Computed values

| Compound | Symmetry | System | Functional | Remark | Result |
|---|---|---|---|---|---|
| SnGe3 | Cmcm | - | revTPSS | - | mean density of states in a window of roughly ±0.2 eV centred on E_F 0.036 states/eV per atom |
| ordered Ba0.5Sr0.5Te | P4/mmm | - | B3PW91 | - | computed smallest direct gap 2.811 eV |
| Ba2Ag3In | Cm | - | BLYP | doubtful: it includes the strain energy of another functional's geometry | enthalpy of formation -0.4 eV/atom |
| Rb2CsIrO6 | Fm-3m | - | mBJ | - | strong optical absorption onset E_onset at 10 μm⁻¹ 1.918 eV; reflectance (589 nm) 52.08 %; 589 nm refractive index 4.728; absorption index k at 589 nm 2.579; 193 nm refractive index 2.580; absorption index k at 193 nm 0.278 |
| Sc3MgO | Pm-3m | - | GGA-PBEsol | - | mean density of states in a window of roughly ±0.2 eV centred on E_F 0.558 states/eV per atom; isotropic shear modulus μ (Hill approximation) 66.46 GPa; E_Hill 160.4 GPa; elastic stiffness coefficient c11 163.7 GPa; elastic stiffness coefficient c12 54.97 GPa; elastic stiffness coefficient c44 76.02 GPa |
| TaTiC2 | P-6m2 | - | SOGGA | - | average volume per atom 11 A^3/atom |
| La3AuGa2 | P4/mmm | -0.75% biaxial strain in the (001) plane | LDA | - | mean density of states in a window of roughly ±0.2 eV centred on E_F 0.827 states/eV per atom; energy difference ΔE with respect to the unstrained lattice 0.752 meV per atom; mean in-plane stress σ_∥ (positive = tensile) -0.422 GPa |
| gamma-Nb4N3 | I4/mmm | - | OFR2 | - | mean density of states in a window of roughly ±0.2 eV centred on E_F 0.391 states/eV per atom |
| HfAuCu4 | F-43m | at 4 GPa | r2SCAN+SOC | - | average volume per atom 13 A^3/atom |
| AuAgF6 | R-3 | - | GGA-PBEsol | doubtful | mean high-frequency relative permittivity 14.25; directionally averaged long-wavelength refractive index 3.775 |
| ZrRu6Si4 | P-6m2 | - | PBEsol+DMFT | - | largest long-lived d-shell local moment in the paramagnetic state 0.120 μ_B; maximum instantaneous local moment of a d shell 1.474 μ_B; quasi-particle mass in units of the bare band mass 1.163 |
| Zr2MoAu | P4/mmm | - | AM05 | - | average volume per atom 19 A^3/atom |
| Na2Ga2O2SSe | Pm | +2% biaxial strain in the (001) plane | r²SCAN | - | maximum first-shell bond length around sodium 2.394 Å; out-of-plane strain normal to (001) -1.738 % |
| GeClBr | C2/m | at 4 GPa | LDA | without LO-TO splitting | ω_max(Γ) 243 cm^-1 |
| Mn3PtAs | P-4m2 | - | r²SCAN | - | net magnetic moment μ 0.0 Bohr magnetons per atom |
| SrCd3O4 | Pm-3m | - | r²SCAN | - | average volume per atom 14 A^3/atom |
| Pt2AuZn3 | P4/mmm | - | PET-OMAD-S (machine-learned potential) | - | lowest ω_opt(Γ) (< 0 if imaginary) 51.40 cm^-1 |
| K2AuBr4 | P4/mmm | - | HSE06 | - | enthalpy of formation -1.2 eV/atom |
| Ti4VC4 | I4/m | on the lattice of Ti4HfC4 | HSE06 | - | computed band-gap energy 0.0 eV |
| L12 VCo3 | - | - | WC | - | mean density of states in a window of roughly ±0.2 eV centred on E_F 0.846 states/eV per atom; average Fermi velocity 2.800 10⁵ m/s |
| PdAuCoSn2 | P3m1 | - | HSE06 | - | bulk modulus K 131 GPa |
| ordered CuIn0.5Ga0.5S2 | I-4 | - | HISS | - | lowest ω_opt(Γ) (< 0 if imaginary) 78.56 cm^-1 |
| Al8AsN7 | F-43m | - | optB86b-vdW | doubtful: it includes the strain energy of another functional's geometry | enthalpy of mixing ΔH_mix from the F-43m end members AlAs and AlN 254.4 meV per atom |
| ordered Cd0.5Zn0.5PbBi2 | I-4 | - | r2SCAN+SOC | - | mean density of states in a window of roughly ±0.2 eV centred on E_F 0.186 states/eV per atom |
| NbWSi2C4 | P3m1 | - | HSE06 | - | mean density of states in a window of roughly ±0.2 eV centred on E_F 0.245 states/eV per atom |
| Cd2Zn5Se7 | R3m | - | r2SCAN+D3(BJ)-ATM | doubtful: it includes the strain energy of another functional's geometry | enthalpy of formation -0.8 eV/atom |
| GaAl4As3Bi2 | R3m | - | PET-OMAD-S (machine-learned potential) | - | elastic stiffness coefficient c44 23.94 GPa; ν_VRH 0.286; longitudinal acoustic velocity (polycrystalline average) 4.096 km/s; v_t (polycrystal) 2.243 km/s; Debye temperature (elastic) 250.9 K |
| TiSi3O8 | P-4 | on the lattice of GeSi3O8 | HSE06+BSE | - | binding energy of the lowest zero-momentum exciton 2.624 eV; energy of the lowest optically active exciton 4.342 eV; 589 nm refractive index with excitonic contributions included 1.635 |
| Cs2InScS4 | P-3m1 | on the lattice of Rb2InScS4 | r²SCAN | - | static dielectric constant κ 12 |
| MoGeSi | C2/c | - | GGA-PBEsol | - | longitudinal acoustic velocity (polycrystalline average) 6.517 km/s; v_t (polycrystal) 3.618 km/s; Debye temperature (elastic) 497.1 K |
| AuSbO4 | C2/c | - | rVV10 | - | enthalpy of formation -0.8 eV/atom |
| ordered LaAgZn0.5Hg0.5Ga2 | C222 | - | HISS | - | average volume per atom 21 A^3/atom |